Simulation summary

Q: What does r2SCAN+rVV10 with HSE06 band edges give for cubic Mo$_{3}$Si(110)/cubic ZnS(110) (remark: this method failed a lab check: a barrier's change between two metals on one substrate)?
A: The n-type Schottky barrier is 1.46 eV and the p-type Schottky barrier is 1.95 eV.

Q: What does DFT-r2SCAN give for Sc5UC5 (C2/m)?
A: The volume per atom is 14.7 Å³/atom.

Q: What does r2SCAN+rVV10 with HSE06 band edges give for Immm LiC(011) on Fm-3m RbBr(100), fit 2?
A: The E$_{v}$(film) - E$_{v}$(substrate) is 0.750 eV and the E$_{c}$(film) - E$_{c}$(substrate) is 0.0328 eV.

Task: estimate the r2SCAN+rVV10 with HSE06 band edges result for I41/amd Mg2NF(101) on Fm-3m K2Te(110), fit 2.
Answer: E$_{v}$(film) - E$_{v}$(substrate) -0.0119 eV and E$_{c}$(film) - E$_{c}$(substrate) 0.879 eV

Q: What does r2SCAN+rVV10 with HSE06 band edges give for monolayer WSi$_{2}$N$_{4}$ stacked on monolayer MoTe$_{2}$?
A: The E$_{c}$(top layer) - E$_{c}$(bottom layer) is 0.706 eV.

Task: estimate the HSE06+SOC result for the InAs/ZnTe heterojunction, pseudomorphic on ZnTe(110) (remark: this method failed a lab check: barrier for electrons).
Answer: E$_{c}$(second layer) - E$_{c}$(first layer) 1.57 eV

Q: What does r2SCAN+rVV10 with HSE06 band edges give for PtTeSe on Mo0.25W0.75Te2?
A: The E$_{c}$(top layer) - E$_{c}$(bottom layer) is -0.659 eV.

Task: estimate the r2SCAN+rVV10 with HSE06 band edges result for an orthorhombic Sb$_{2}$S$_{3}$(101)/tetragonal Bi$_{2}$OS$_{2}$(001) stack.
Answer: E$_{v}$(film) - E$_{v}$(substrate) -0.761 eV and E$_{c}$(film) - E$_{c}$(substrate) 0.0839 eV